Calculated properties

- hexagonal AgBi2 in #191: DFT (PBEsol) near-Fermi-level density of states (DOS, window half-width ≈ 0.2 eV) 0.455 states/eV per atom, mean magnitude of the group velocity on the Fermi surface 9.049 10⁵ m/s